## orthorhombic Au2S (Pbcm, orthorhombic), carriers: holes
full matrix elements in PBEsol, on HSE06's bands results
full-matrix-element hole mobility: 470 cm2/V·s

## LiMg4Sb3 (R-3m)
r2SCAN results
D_calc: 3.63 g/cc
energy above the convex hull of competing phases: 50 meV per atom
E_coh: 2.54 eV atom⁻¹

## tetragonal AuLaOTe (P4/nmm, tetragonal)
HSE06 results
computed E_gap: 1.63 eV

## wolframite-type TaScO4
r2SCAN results
computed E_gap: 4.64 eV